First-principles data

| compound | symmetry | system | functional | remark | result |
|---|---|---|---|---|---|
| CuCr2S4 | P2/m, No. 10 | - | SCAN | doubtful: differences from other cells or methods may come from unequal k-meshes, smearings or other settings | spin polarisation near the Fermi level 68.41 % |
| TiNi7 | P-6m2, No. 187 | - | AM05 | - | spin polarisation near the Fermi level -34.71 %; largest spin moment on one atom 0.259 μB |
| BaEuAg2Cu2Ge4 | C222, No. 21 | ε_[001] = +2%, uniaxial | HSE06 | - | spin polarisation near the Fermi level 1.75 %; largest spin moment on one atom 6.946 μB |
| Ba2LuRuO6 | P4/mmm, No. 123 | with the lattice vectors of Sr2LuRuO6 | vdW-DF2 | doubtful | spin polarisation near the Fermi level 46.42 % |
| V2CoNiSi2 | P-4m2, No. 115 | +1% (001) biaxial strain, out-of-plane dimension fixed | optB88-vdW | doubtful | spin polarisation near the Fermi level 45.45 % |
| Ba2SrRuS6 | I4/m | - | BEEF-vdW | - | spin polarisation near the Fermi level -10.63 %; largest spin moment on one atom 0.106 μB |
| GaCoF6 | R-3, No. 148 | - | r2SCAN | - | spin polarisation near the Fermi level -100 %; largest spin moment on one atom 3.247 μB |
| Y3TiCo8 | R3m, No. 160 | - | OFR2 | doubtful | spin polarisation near the Fermi level -43.92 %; largest spin moment on one atom 1.255 μB |
| Sc2FeTl4Sn2 | I4/mmm | - | AM05 | doubtful | spin polarisation near the Fermi level -37.12 % |
| VSnTiS6 | Cm, No. 8 | - | r2SCAN+D3(BJ) | - | spin polarisation near the Fermi level 96.69 %; largest spin moment on one atom 1.144 μB |
| BaFe2SnO6 | P4/mmm, No. 123 | - | PBEsol | - | spin polarisation near the Fermi level 7.18 %; largest spin moment on one atom 2.725 μB |
| FeCo2Ga3 | P4/mmm, No. 123 | +3% (001) biaxial strain, out-of-plane dimension fixed | r2SCAN | - | spin polarisation near the Fermi level -29.94 %; largest spin moment on one atom 2.188 μB |
| Fe3Ni7 | C2/m, No. 12 | (001)-plane biaxial strain: +1.5% | PBEsol | - | spin polarisation near the Fermi level -62.39 %; largest spin moment on one atom 2.854 μB; energy relative to the unstrained cell 5.689 meV/atom; mean in-plane stress, positive in tension 5.454 GPa |
| Ce2PdPt5Al4 | Cmmm, No. 65 | - | r2SCAN | - | spin polarisation near the Fermi level 51.17 %; largest spin moment on one atom 1.029 μB |
| Cr2Co3 | I4/mmm, No. 139 | at 5 gigapascals | PBEsol | doubtful | spin polarisation near the Fermi level -13.73 %; largest spin moment on one atom 0.251 μB |
| Co2Ga2Se5 | P-3m1, No. 164 | at 3 gigapascals | HSE06 | - | spin polarisation near the Fermi level 100 %; largest spin moment on one atom 1.375 μB |